Computed values

[r²SCAN] Zr_i in amorphous Si3N4, charge +4, Fermi level at the gap centre, ⟨lowest-energy site⟩ averaged over the simulation cells (remark: not checked against measurements; a learned potential made the glass; the guest binds to a flaw of the glass in some cells): heat of solution relative to bulk Zr = 2.84 eV, solution energy relative to an isolated Zr atom = -2.83 eV
[HSE06 on r2SCAN geometries] non-crystalline In–Ga–Zn oxide with [In]:[Ga]:[Zn] = 5:1:6, H atom (of a hydroxyl; nearest O at 0.976 and 1.74 Å; its O has Zn at 1.94 Å (which has 4 O), Zn at 1.95 Å (3 O)) at interstitial H (charge -1; as a hydroxyl; nearest metals Zn at 2.5 Å, Zn at 2.6 Å, Ga at 2.6 Å, Zn at 2.7 Å and Zn at 3.0 Å) (remark: such values missed their lab check, which had only other elements; a learned potential made the glass; it may ionize in a larger cell; metals trap two of the electrons, and in HSE06 such forms are almost never as stable as charge +1; includes a lasting rearrangement of the glass): electric quadrupole coupling constant C_Q of the ²H nucleus = 0.252 MHz, EFG tensor asymmetry = 0.03
[r²SCAN] 4H-SiC (P6_3mc), B_Si–C_i, lowest-energy structure taken separately for each charge (remark: not checked against measurements): trace of the relaxation volume tensor for q = -1, EF at the VBM = 2.2 Å3, ΔV_rel (q = -1, EF = EC) = 1.8 Å3, linear strain dependence of the formation energy under in-plane biaxial tension on (001), defect charge -1, Fermi level pinned at the valence band edge = 20 meV/%, rate of change of the formation energy with uniaxial-stress tensile strain along [100], q = -1, Fermi energy at the valence band edge, lowest value over orientations = -57 meV/%, maximum strain derivative of the defect formation energy over orientations, uniaxial tension along [100], charge state -1, Fermi level at the VBM = 139 meV/%
[G0W0@ωB97X-D3(BJ)//ωB97X-D3(BJ)] gaseous YI2(OH), name: hydroxodiiodoyttrium (remark: not checked against measurements): binding energy of occupied level 7 counted down from the HOMO, degenerate levels counted once = 20.3 eV, binding energy of occupied level 8 counted down from the HOMO, degenerate levels counted once = 29.8 eV, binding energy of occupied level 9 counted down from the HOMO, degenerate levels counted once = 33.7 eV, binding energy of occupied level 10 counted down from the HOMO, degenerate levels counted once = 34.1 eV
[r2SCAN on r2SCAN+rVV10 geometries] α-cristobalite SiO2(101) with 4.9 single silanols per nm², O atom (in C4H12NO3Si; bonded to O and Si) of the adsorbed product of the step O-SiH2(NHtBu)* + O3 → O-SiH(NHtBu)(OOOH)* (earlier: SiH2(NHtBu)2 binds at O-H and loses NHtBu as tBuNH2), coverage 0.61 per nm² (remark: the product may have lower forms; less sure, as electrons probably drifted into a level that the hole pulls down): Bader charge on O in the core-hole state, including the charge of the hole = -0.45 e, number of electrons gained by the adsorbate on core-hole formation from Bader analysis, which overestimates the charge transfer = 0.12
[RPBE on r2SCAN geometries] NbSi2 (P6_222), Al_Nb defect, rich limits from the elemental reference phases or the onset of spontaneous vacancy formation, neglecting secondary compound phases (remark: not checked against measurements): Al impurity formation energy in the Nb-rich limit, referenced to bulk Al = 3.05 eV, Al impurity formation energy in the Si-rich limit, referenced to bulk Al = 1.47 eV
[ωB97M-V/SMD//B3LYP-D4] Si(OH)3-SiH2F in water, prior to attack on the bond marked by the dash: Wiberg bond index of the Si–Si bond to the leaving group = 0.87, net atomic charge of the silicon centre from intrinsic atomic orbitals = 1.54 e, IAO charge q(Si) of the leaving atom = 0.83 e, ε_HOMO = -10.159 eV, E(LUMO) (may correspond to a diffuse state) = 0.676 eV
[r2SCAN on r2SCAN+rVV10 geometries] OH-containing amorphous SiO2 (OH/Si molar ratio 1/6, cell composition Si36O75H6), one Cl2 molecule, at the migration bottleneck of one glass model, centred 0.73 Å from the nearest atom before gas insertion, tightest contact 2.31 Å from guest Cl to host H (remark: not checked against measurements; the glass is a bond-switching model): activation energy of permeability (peak of the lowest-barrier path across the glass, gas-phase reference) = 1.35 eV, diffusion barrier (highest point on the lowest-barrier path through the glass, relative to the lowest-energy site) = 1.36 eV
[HSE06] V_O in amorphous Sn-Zn-O (Sn:Zn = 2:1 at. ratio), averaged across sites (remark: a learned potential made the glass; not checked against measurements; the RPA puts such levels lower in energy; some of its traps are shallow in r2SCAN, and may ionise in a larger cell): (2+/0) level's depth below the conduction band minimum = -0.43 eV, depth of the ε(+2/0) transition level below the CBM, after any downhill hop at each charge = -0.61 eV, thermodynamic +2/0 transition level measured down from the CBM, both charges on a single site = -0.14 eV
[r²SCAN] H interstitial in 1:1:1 (In:Sn:Zn) amorphous In-Sn-Zn oxide, Δμ = 0 relative to ½H2, EF = CBM, sample 1 with 150 atoms (remark: a learned potential made the glass; not checked against measurements): E_form (q = +1, most stable site) = -1.74 eV, formation energy E_f at the most favorable site for charge -1, with the -1 state restricted to the hydride = 1.21 eV
[r²SCAN] vacant O site near the boundary between HfO2/SiO2 and a Si0.75Ge0.25(001) layer constrained to the in-plane Si lattice constant, 2.6 Å into the amorphous SiO2 from interface 1, the upper (001) face of Si0.75Ge0.25 against SiO2, total charge 0, reaction: among the atoms of Si-Si + H2O, a step that breaks Si-H and O-H and forms Si-H and O-H (remark: one path at one site in one model; not checked against measurements): energy change of the reaction (products minus reactants) = 0.01 eV
[r2SCAN with semicore states] non-crystalline In–Ga–Zn oxide with [In]:[Ga]:[Zn] = 1:1:2, O atom (bonded to 2 In, 1 Ga and 1 Zn at 1.88 to 2.61 Å), defect-free, melt-quenched sample 8 (remark: such values missed their lab check; a learned potential made the glass): C_Q (e²qQ/h) of ¹⁷O = 3.08 MHz
[harmonic transition-state theory on rev-vdW-DF2] reaction Ni(iPr-dad)2* → Ni(iPr-dad)* + iPr-dad* on Al/Ni-terminated NiAl(110) precovered with 7.3 CH3 per nm², 1.64 nm² cell, iPr-dad: 1,4-diisopropyl-1,4-diazabutadiene (remark: this method missed its lab check on clean surfaces' barriers; may be too fast, as any rise to the separated fragments isn't counted): log10 of the rate constant of the forward reaction in s⁻¹ at 200 °C = -8.8, log10 of the rate constant of the forward reaction in s⁻¹ at 300 °C = -5.0, log10 of the rate constant of the forward reaction in s⁻¹ at 400 °C = -2.3, log10 of the reactive uptake coefficient at 300 °C, excluding site blocking by the layer = -17.4
[rev-vdW-DF2] reaction Rh(hfac)(a) → Rh(a) + hfac(a) on Rh(100), hfac: hexafluoroacetylacetonate (remark: this method puts whole depositions too far uphill; a bond is so stretched that an adsorbate may be little more than its pieces): reaction energy with each species adsorbed separately = -0.06 eV
[r2SCAN on r2SCAN+rVV10 geometries] substrate-free Hf0.5Zr0.5O2 film 12 cation layers thick, cut parallel to the (011) plane of the antipolar Pbca crystal, bare slab with cations ordered in alternating Hf and Zr planes, Miller indices for a 10.0 × 5.2 × 5.1 Å cell (remark: not checked against measurements): E_surf (mean of both faces) = 1.81 J m⁻², total energy relative to the bulk m-phase (P21/c) = 384.8 meV per cation, bulk energy difference ΔE, parent phase minus monoclinic (P21/c) phase = 40.9 meV per cation, abs. face-to-face vacuum-level offset = 0.12 eV
[harmonic transition-state theory on r2SCAN+rVV10//rev-vdW-DF2] reaction Ni(CH2CHCH2)(Cp)* → Ni(CH2CHCH2)* + (Cp)* on Ni-terminated δ-Ni2Si(100) (axes b < a < c) precovered with 22.9 Ni per nm², slab cell with a surface area of 1.05 nm² (remark: the same calculation in rev-vdW-DF2 missed its lab check on clean surfaces' barriers; may include the slab's own magnetism; an adsorbate's ring lies on the surface, and has nearly left its metal; an adsorbed state may be short-lived; the program warned about an electronic state; may be too fast, as any rise to the separated fragments isn't counted): log10 of the rate constant of the forward reaction in s⁻¹ at 200 °C = 11.0, log10 of the rate constant of the forward reaction in s⁻¹ at 300 °C = 11.2, log10 of the rate constant of the forward reaction in s⁻¹ at 400 °C = 11.3
[r2SCAN with HSE06 band edges] ordered Mg0.25Zn0.75Se (P-43m), Si_Se defect, chemically ordered alloy (remark: the host's gap may be too narrow): (0/-) level relative to the valence band maximum = 1.35 eV, (0/-) level's depth below the conduction band minimum = 1.28 eV
[HSE06] Si, C_Si–Na_i, spin state with total moment 1 μB for defect charge 0 and 0 μB for defect charge -1 (remark: one charge is never the lowest (negative U); the pair isn't bound at some charges; such energies were too low in their lab check): vertical emission energy for radiative capture of an electron by the defect in charge state 0 = 0.22 eV, vertical defect-to-conduction-band transition energy, initial charge -1 = 0.61 eV, Eem for hole capture at q = -1 (vertical, if radiative) = 0.53 eV, optical ionization energy (vertical) for hole detrapping from charge 0 = 0.92 eV
[harmonic transition-state theory on r2SCAN+rVV10//rev-vdW-DF2] the reaction SiHCl3* → SiCl3* + H* on Si-terminated MnP-type RhSi(011) (axes b < a < c) precovered with 3.8 CH2CHCH2 per nm², 1.58 nm² cell (remark: the same calculation in rev-vdW-DF2 missed its lab check on clean surfaces' barriers; the layer has a lower arrangement that the search missed; the layer rearranges into a higher form than its reference, and a lower one may exist; any barrier to entering the layer is left out; may be too fast, as any rise to the separated fragments isn't counted; further bonds break past the saddle): log10 of the reactive uptake coefficient at 300 °C, excluding site blocking by the layer = -4.7
[CCSD(T)//ωB97X-D3(BJ)] gas-phase dissociative electron attachment e⁻ + Ta(vinyl)F4 → Ta(vinyl)F3⁻ + F (remark: not checked against measurements): reaction threshold energy from thermochemistry at 0 K = 4.73 eV
[optB88-vdW//rev-vdW-DF2] the reaction SiH3Cl* → SiH3* + Cl* on Co/Si-terminated CoSi(100) precovered with 1.9 (EtCp) per nm², 1.56 nm² cell (remark: the same calculation in rev-vdW-DF2 missed its lab check on clean surfaces' barriers): reverse activation barrier from the separately adsorbed products = 0.53 eV, apparent activation energy relative to the gas-phase reactant = -1.25 eV
[optB88-vdW on rev-vdW-DF2 geometries] bare rutile SnO2(110), ordered monolayer of the phosphonic acid C7H9O3P (R-PO(OH)2 → RPO3H* + H*, R = benzyl, H* on a surface anion), 2.33 molecules per nm², 1 per cell (remark: not checked against measurements; sensitive to the slab's thickness; protons moved, so the layer isn't quite the equation's product): grafting energy per molecule from the vapour onto the ungrafted surface (favourable when negative) = -4.24 eV
[r²SCAN] β-Ga2O3 (C2/m), vacancy of Ga next to interstitial H, on the Ga site with 4 O neighbours at a mean 1.84 Å, net spin 1 μB at charge +1 and 2 μB at charge 0, in a metastable form at charge +1 (remark: may be a broken-symmetry spin state; one charge is never the lowest (negative U); the spin is unsure; from an extrapolated curve; such values missed their lab check): lattice relaxation energy in charge state +1, starting from the relaxed structure of charge state 0 = 0.78 eV, S (q = +1, from the q = 0 geometry) = 18
[rev-vdW-DF2] HCO on the (110) surface of molybdenum precovered with 1.8 CH2CHCHCH2 species per nm², slab cell with a surface area of 1.12 nm² (remark: the layer has a lower arrangement that the search missed): shortest adsorbate-to-substrate C–Mo bond distance = 2.14 angstrom, shortest adsorbate-to-substrate O–Mo bond distance = 2.09 angstrom, C-H bond length of the adsorbed species = 1.10 angstrom, C-O bond length of the adsorbed species = 1.43 angstrom
[RPBE] 2H-WSe2, N_Se defect, 2H polytype, at the measured lattice, charge -1, C3v symmetry, local vibrational mode: the highest of 3, 2-fold degenerate: harmonic vibrational frequency = 561 cm^-1
[HSE06 on r2SCAN geometries] amorphous In-Zn oxide (In:Zn = 2:1), In atom (bonded to 5 O; 3.96 Å from the defect) at interstitial H (charge -1; as H on metal; nearest metals Zn at 1.6 Å, Zn at 2.4 Å, In at 2.7 Å, In at 3.3 Å and In at 3.4 Å) (remark: such values missed their lab check, which had only other elements; a learned potential made the glass; usually not the lowest form at this charge): ¹¹⁵In nuclear quadrupole coupling constant (C_Q) = -244 MHz
[r²SCAN] amorphous In-Ga mixed oxide with a molar In-to-Ga ratio of 1:5, O atom (bonded to 1 In and 3 Ga; 2.82 Å from the defect) at an O vacancy holding one H (charge +1; as H on metal; the missing O was bonded to 3 Ga; nearest metals Ga at 2.0 Å, Ga at 2.1 Å, Ga at 2.2 Å, In at 3.5 Å and In at 3.7 Å) (remark: not checked against measurements; a learned potential made the glass; without the cell's charged background, about 0.2 eV higher per unit of positive charge; with the core hole its sign may differ): initial-state oxygen 1s core-electron binding energy minus its mean value in the film without defects = 1.02 eV, initial-state chemical shift of the O 1s XPS binding energy from the same atom's defect-free value = -0.08 eV
[LAK on r2SCAN geometries] amorphous Ga-Zn mixed oxide with a molar Ga-to-Zn ratio of 1:2, O atom (neighbours Ga at 1.88 Å (which has 3 O), Zn at 1.95 Å (4 O), Zn at 2.01 Å (4 O), Zn at 2.17 Å (4 O); 3.53 Å from the defect) at an O vacancy holding one H (charge 0; as H on metal; the missing O was bonded to 2 Ga and 1 Zn; nearest metals Zn at 1.6 Å, Ga at 1.9 Å, Ga at 2.1 Å, Zn at 3.1 Å and Zn at 3.5 Å) (remark: not checked against measurements; a learned potential made the glass; this form is never the stable one in HSE06): ¹⁷O isotropic hyperfine coupling constant = -58.1 MHz, ¹⁷O hyperfine principal value (smallest in magnitude) = -43.8 MHz, ¹⁷O hyperfine tensor eigenvalue of second-largest magnitude = -43.9 MHz, ¹⁷O HFC tensor principal value of greatest magnitude = -86.6 MHz
[HSE06 on r2SCAN geometries] non-crystalline In–Ga–Zn oxide with [In]:[Ga]:[Zn] = 2:1:3, Zn atom (bonded to 3 O and 1 H; to 4 O without the defect; 1.80 Å from the defect) at an O vacancy holding one H (charge -1; as H on metal; the missing O was bonded to 2 In and 1 Ga; nearest metals In at 1.9 Å, Ga at 1.9 Å, In at 2.4 Å, Zn at 2.6 Å and Zn at 3.3 Å) (remark: such values missed their lab check; a learned potential made the glass; it may ionize in a larger cell; metals trap two of the electrons, and in HSE06 such forms are almost never as stable as charge +1): QCC C_Q for Zn-67 = 26.1 MHz
[r2SCAN+rVV10] (0001)-oriented α-Al2O3 with a hydroxylated surface (15.3 bridging OH sites/nm²), band of the Al-O stretch of OH bonded to two Al (mixed with the bend of OH bonded to two Al; 2 modes per cell) at the reacting site after the step Ru(dmbd)(CO)3 → Ru(dmbd)(CO)2* + CO (dmbd = 2,3-dimethylbutadiene), 1.4 nm² per periodic cell (remark: the product may have lower forms; less sure, as it couples to atoms that were held): assigned motion's contribution to the vibrational band = 57 %
[transition-state theory on PBEsol with r2SCAN+rVV10's prefactor] lone Pd adatom at a step of Al(100) whose edge runs along a close-packed row (remark: the same calculation in r2SCAN+rVV10 missed its lab check on barriers): ledge-diffusion hop rate per path along the step bottom at 25 °C = 130 s⁻¹, ledge-diffusion hop rate per path along the step bottom at 100 °C = 17000 s⁻¹, ledge-diffusion hop rate per path along the step bottom at 250 °C = 4e+06 s⁻¹, ledge-diffusion hop rate per path along the step bottom at 400 °C = 8.4e+07 s⁻¹
[r2SCAN ΔSCF on r2SCAN+rVV10 geometries] bare (0001)-oriented β-Si3N4 surface, Ge atom (in GeH3; bonded to 3 H, and to N of the surface) of reacted GeH4 (split into GeH3 (on N and Si) and H (on Si)), adsorption density 0.67 nm⁻² (remark: not checked against measurements; the surface is metastable, as it has a lower form; a 3p hole stands in for the 3d one; other products may be lower): Ge 3d5/2 chemical shift referenced to the germanium atom bonded to 4 H in the free GeH4 molecule = 0.42 eV, initial-state contribution to the Ge 3d5/2 core-level shift relative to Ge bonded to 4 H in gas-phase GeH4 = 2.42 eV, final-state contribution to the Ge 3d5/2 core-level shift relative to Ge bonded to 4 H in gas-phase GeH4 = -2.00 eV